Calculated properties

the gas-phase ligand exchange Cu(acac)2 + SiH2Cl2 → Cu(acac)Cl + SiH2ClOC(CH3)(CHC(CH3)(O)) (acac: acetylacetonate) was studied in transition-state theory with Eckart tunneling on r2SCAN-D4//ωB97X-D3(BJ) (remark: not checked against measurements), where its log10 of the rate constant in cm³ molecule⁻¹ s⁻¹ (100 °C, high-pressure limit) equals -24.4, its log10 of the rate constant in cm³ molecule⁻¹ s⁻¹ (200 °C, high-pressure limit) equals -22.6, its log10 of the rate constant in cm³ molecule⁻¹ s⁻¹ (300 °C, high-pressure limit) equals -21.4 and its log10 of the rate constant in cm³ molecule⁻¹ s⁻¹ (400 °C, high-pressure limit) equals -20.6.

A Ga atom (with a share of the trapped electrons; neighbours O at 1.87, 1.88 and 1.90 Å; nearest metal Ga at 2.57 Å; 1.66 Å from the defect) at an O vacancy (charge 0; the missing O was bonded to 3 Ga; nearest metals Ga at 1.4 Å, Ga at 1.7 Å, Ga at 1.9 Å, Zn at 3.5 Å and Zn at 3.5 Å) in In-Ga-Zn oxide (amorphous, 1:3:2 metal atomic ratio) was studied in r²SCAN (remark: a learned potential made the glass), where its gain of s electrons in the atom's sphere (relative to the same atom without the defect) equals 0.08.

A substitutional germanium impurity at the copper site (GeCu) in cuprite Cu2O was studied in HSE06 (remark: spin-orbit coupling matters here, and is left out), where its transition level above valence band (+1/-1) equals 1.40 eV and its transition level below conduction band (+1/-1) equals 0.63 eV.

Within LDA, polar orthorhombic (Pca21) HfO2 with Gd on 6.25% of the cation sites and compensating vacancies on 1.56% of the O sites ((001) film at -3% biaxial strain, one quasi-random Hf30Gd2O63 cell, single domain, axis 1 the long one and 3 along the polarization as counted from fluorite) (remark: not checked against measurements) is found to have an elastic constant C11 of 474 GPa, an elastic constant C22 of 395 GPa, an elastic constant C33 of 437 GPa, an elastic constant C23 of 162 GPa, an elastic constant C13 of 166 GPa and an elastic constant C12 of 226 GPa.

the gas-phase ion-pair formation e⁻ + FeCp(CO) → FeCp⁻ + CO⁺ + e⁻ was studied in ωB97M-V//ωB97X-D3(BJ) (remark: not checked against measurements), where its thermochemical threshold energy at 0 K equals 15.03 eV.

the gas-phase reaction TiMe4 + NH3 → TiMe3(NH2) + CH4 was studied in transition-state theory on ωB97M(2)//PBE0-D3(BJ) (remark: not checked against measurements; the barrier from the reactants' complex may be much higher), where its log10 of the rate per molecule in s⁻¹ under 100 Pa of the co-reactant (200 °C) equals -3.4, its log10 of the rate per molecule in s⁻¹ under 100 Pa of the co-reactant (300 °C) equals -2.2 and its log10 of the rate per molecule in s⁻¹ under 100 Pa of the co-reactant (400 °C) equals -1.4.

Within r2SCAN ΔSCF on r2SCAN+rVV10 geometries, a surface Si atom (bonded to O and 2 Si, and to O of the adsorbate; 1.4 Å below the adsorbate-free surface's top heavy atom) beside reacted acetylacetone (enol) (inserted into a surface Si-Si bond) on OH/H-terminated Si(100)-(2×1) (one of each per dimer, all OH on the same side of the dimer row) (coverage 0.85 per nm²) (remark: other products may be lower) is found to have a core-level Si 2p3/2 binding energy (from the vacuum level of the adsorbate-free surface, calibrated to one measured line) of 105.38 eV, a core-level Si 2p3/2 binding-energy shift (relative to the substrate's own line) of 1.81 eV, an initial-state part of the Si 2p3/2 shift (relative to the substrate's own line) of 1.05 eV and a final-state (screening) part of the Si 2p3/2 shift (relative to the substrate's own line) of 0.76 eV.

A Ga atom (bonded to 4 O; 3.48 Å from the defect) at an O vacancy holding one H (charge -1; as H on metal; the missing O was bonded to 1 Ga and 2 Zn; nearest metals Zn at 2.0 Å, Zn at 2.0 Å, Ga at 2.1 Å, In at 2.6 Å and Ga at 3.3 Å) in In-Ga-Zn oxide (amorphous, 5:1:3 metal atomic ratio) was studied in LAK on r2SCAN geometries (remark: such values missed their lab check; a learned potential made the glass; metals trap two of the electrons, and in HSE06 such forms are almost never as stable as charge +1), where its quadrupole coupling C_Q of ⁷¹Ga equals 17.2 MHz.

the reaction Ir(C2H4)F5* → IrF5* + C2H4* on Ir(111) was studied in rev-vdW-DF2 (remark: this method missed its lab check; only an estimate, as no saddle converged), where its activation barrier from the adsorbed reactant equals 2.04 eV.

Within rev-vdW-DF2, the reaction CH3CH(CH3)O* + N2H4* → CH3CH(CH3)OH* + NH2NH* on N/Ti-terminated TiN(100) (remark: not checked against measurements) is found to have a reaction energy (each species adsorbed separately) of 0.61 eV.

Within rev-vdW-DF2, the reaction Si2H6* → 2 SiH3* on Ni/Si-terminated NiSi(111) precovered with 2.6 Si per nm² (1.16 nm² cell) (remark: not checked against measurements) is found to have a reaction energy (each species adsorbed separately) of -0.98 eV.

Within HSE06 on r2SCAN geometries, an O atom (bonded to 3 In and 1 Zn; 2.81 Å from the defect) at an O vacancy holding one H (charge +1; as H on metal; the missing O was bonded to 4 In; nearest metals In at 2.1 Å, In at 2.3 Å, In at 2.3 Å, In at 2.5 Å and Ga at 3.5 Å) in amorphous In-Ga-Zn oxide (In:Ga:Zn = 3:1:2) (remark: such values missed their lab check; a learned potential made the glass) is found to have a quadrupole coupling C_Q of ¹⁷O of 4.04 MHz.

Within PBEsol on r2SCAN+rVV10 geometries, MgO in the B1 (NaCl) phase (stress-free, space group Fm-3m, pseudocubic axes a ≤ b ≤ c) (remark: not checked against measurements) is found to have a mean Born effective charge of Mg along a of 1.96 e, a mean Born effective charge of Mg along b of 1.96 e, a mean Born effective charge of Mg along c of 1.96 e, a mean Born effective charge of O along a of -1.96 e, a mean Born effective charge of O along b of -1.96 e and a mean Born effective charge of O along c of -1.96 e.

One CH4 molecule in a-SiCN:H (21 at.% H, Si46N32C26H28) (at one cell's lowest site, centred 2.46 Å from the nearest atom of the undisturbed glass, closest contact H to H 2.21 Å, at rest) was studied in r2SCAN+rVV10 (remark: the glass is a bond-switching model; for the intact gas, which may also react with the glass), where its harmonic wavenumber of the guest with the glass held still (highest mode) equals 3130 cm-1, its harmonic wavenumber of the guest with the glass held still (2nd highest mode) equals 3120 cm-1, its harmonic wavenumber of the guest with the glass held still (3rd highest mode) equals 3100 cm-1, its harmonic wavenumber of the guest with the glass held still (4th highest mode) equals 2980 cm-1, its harmonic wavenumber of the guest with the glass held still (5th highest mode) equals 1550 cm-1 and its harmonic wavenumber of the guest with the glass held still (6th highest mode) equals 1540 cm-1.

the aqueous conversion of [MoF5(H2O)] (octahedral, doublet) to [MoF5(H2O)2] (capped trigonal prismatic, doublet) (balanced by liquid water) was studied in PBE0-D3(BJ)/SMD//B3LYP-D4 with no outer waters (remark: not checked against measurements), where its standard Gibbs energy change at 25 °C equals 31.8 kJ/mol.

gaseous MoCl4(NCMe)2 (NCMe: acetonitrile) was studied in r2SCAN-D4//PBE0-D3(BJ), where its energy of the broken-symmetry singlet relative to the triplet equals 30.9 kJ/mol.

Sc3PbC [Pm-3m] (r2SCAN structure) was studied in LAK + Boltzmann transport with a constant relaxation time (remark: the same calculation in r2SCAN missed its lab check on Hall coefficients for a constant mean free path), where its ordinary weak-field Hall coefficient at 295 K (negative if electron-like) equals -4.21 ×10⁻¹⁰ m³/C.

The reaction [C6H4N3]* + RuO4 → [C6H4N3]O2RuO2* at a full inhibitor layer of benzotriazole (bound by benzotriazole + OH* → C6H4N3* + H2O; 2.1 per nm²) on amorphous SiO2 with 4.1 OH/nm² (1.45 nm² cell) was studied in optB88-vdW//r2SCAN+rVV10 (remark: not checked against measurements; one patch of a glass that a learned potential made; the slab has a lower form), where its transition-state energy (relative to the separated reactants) equals 0.03 eV, its activation barrier (from the adsorbed state) equals 0.75 eV and its reaction energy (from the separated reactants to the adsorbed products) equals -0.75 eV.

wurtzite Al0.75Sc0.25N:Mg (18.8% of cation sites) with compensating N vacancies (6.25% of N sites) (stress-free, one quasi-random Al27Sc12Mg9N45 cell) was studied in r²SCAN (remark: not checked against measurements), where its lattice constant a equals 3.333 Å and its lattice constant c equals 4.850 Å.

Within r²SCAN, LiCu2Ge [Fm-3m] (remark: not checked against measurements) is found to have a share of the projected density of states at the Fermi level (Ge p orbitals) of 51 %.

the gas-phase reaction W(OiPr)5 → W(OiPr)4 + OiPr was studied in r2SCAN-D4//PBE0-D3(BJ) (remark: not checked against measurements), where its bond dissociation enthalpy at 298 K equals 323.3 kJ/mol.

The reaction Ru(chd)(CO)3 → C9H7O3Ru* + H* (by C-H scission; Ru(chd)(CO)3 = tricarbonyl(1,3-cyclohexadiene)ruthenium) on bare C54-TiSi2(001) (1.57 nm² cell) was studied in rev-vdW-DF2//r2SCAN+rVV10 (remark: not checked against measurements; the product is barely a minimum; the slab has a lower form), where its reaction energy (from the separated reactants to the adsorbed products) equals -2.09 eV.

zinc blende AlN with Sc on 16.7% of the cation sites (stress-free, one quasi-random Al40Sc8N48 cell) was studied in HSE06 on r2SCAN+rVV10 geometries (remark: not checked against measurements), where its highest filled level relative to the wurtzite phase's (aligned at the anions) equals -0.19 eV and its lowest empty level relative to the wurtzite phase's (aligned at the anions) equals -0.84 eV.

Within optB88-vdW//rev-vdW-DF2, B–O bond cleavage in adsorbed BO, leaving B* and O*, on CoSi2(111) with Si termination (remark: not checked against measurements) is found to have a reaction energy (each species adsorbed separately) of 1.66 eV.